Simulation summary

At the r²SCAN+rVV10 level, rhombohedral As1 Ge1 Th1 Y1 (space group R3m) shows an E_f of -1.3 eV/atom.
At the DFT (r2SCAN) level, hexagonal Hf1 Pr3 Sb5 (space group P63/mcm) shows an E_f of -1.1 eV/atom.
According to DFT (r2SCAN), orthorhombic Ru1 Tc1 Y1 (space group Ima2) has an E_f of -0.2 eV/atom.
At the r²SCAN+rVV10 level, AgCuHgGeSe4 (space group I-4) shows an E_f of -0.3 eV/atom.
At the r²SCAN+U level, hexagonal Mn2 O8 W3 (space group P63mc) shows an E_f of -2.0 eV/atom.
According to DFT (r2SCAN), orthorhombic B4 W3 (space group Immm) has an E_f of -0.2 eV/atom.
At the DFT (r2SCAN) level, trigonal In5 O2 Y1 (space group P-3m1) shows an E_f of -1.3 eV/atom.
At the DFT (r2SCAN) level, Ir4B3 (space group Fmm2) shows an E_f of -0.3 eV/atom.
According to DFT (r2SCAN), triclinic Al1 As3 K1 Li1 Na4 (space group P-1) has an E_f of -0.6 eV/atom.
At the r²SCAN+rVV10 level, orthorhombic As1 I1 Zn2 (space group Pmmn) shows an E_f of -0.4 eV/atom.
According to r²SCAN+rVV10, rhombohedral F3 Ga1 Mg1 (space group R3m) has an E_f of -2.9 eV/atom.
According to r²SCAN+rVV10, K2AsP (space group P212121) has an E_f of -0.6 eV/atom.
According to DFT (r2SCAN), L10 FePd (space group P4/mmm) has an E_f of -0.1 eV/atom.
At the DFT (r2SCAN) level, monoclinic Al1 Ga1 Rb2 Sn4 (space group C2) shows an E_f of -0.2 eV/atom.
According to DFT (r2SCAN), CoSc(BO3)2 (space group R-3) has an E_f of -2.6 eV/atom.
At the r²SCAN+rVV10 level, rhombohedral Ge1 I6 Sn2 (space group R-3) shows an E_f of -0.4 eV/atom.
According to DFT (r2SCAN), orthorhombic Cd1 Pt1 Sc1 (space group Cmcm) has an E_f of -0.9 eV/atom.
According to hybrid DFT (HSE06), monoclinic Cs2 Hg1 P2 Zn1 (space group C2/m) has an E_f of -0.4 eV/atom.
According to DFT (r2SCAN), hexagonal Fe2 Ga1 (space group P6222) has an E_f of -0.1 eV/atom.
At the DFT (r2SCAN) level, tetragonal Al2 As1 Li1 S2 (space group I-4m2) shows an E_f of -1.1 eV/atom.
At the DFT (r2SCAN) level, monoclinic Dy2 O7 Ti2 (space group P21) shows an E_f of -3.7 eV/atom.
At the r²SCAN+rVV10 level, orthorhombic Ga2 In1 N3 (space group Imm2) shows an E_f of -0.5 eV/atom.
At the r²SCAN+rVV10 level, rhombohedral Hf1 O6 Se2 (space group R-3) shows an E_f of -1.8 eV/atom.
According to r²SCAN+rVV10, orthorhombic S4 Sc2 Sr1 (space group Pnma) has an E_f of -2.3 eV/atom.
At the DFT (r2SCAN) level, monoclinic S1 Te8 (space group C2) shows an E_f of 0.0 eV/atom.
At the DFT (r2SCAN) level, Li3CuS8 (space group P21212) shows an E_f of -0.6 eV/atom.
According to DFT (r2SCAN), TlAuS (space group P42/nmc) has an E_f of -0.3 eV/atom.
At the DFT (r2SCAN) level, BaCu3S3 (space group Pm-3n) shows an E_f of -0.9 eV/atom.
At the DFT (r2SCAN) level, orthorhombic B3 C5 Li4 (space group Cmm2) shows an E_f of -0.3 eV/atom.
According to r²SCAN+rVV10, orthorhombic Sb1 Sc1 Te3 (space group Fddd) has an E_f of -0.8 eV/atom.
At the DFT (r2SCAN) level, L21 Co2NbSn shows an E_f of -0.1 eV/atom.
According to r²SCANh, Hf3O3N2 (space group Cmcm) has an E_f of -3.0 eV/atom.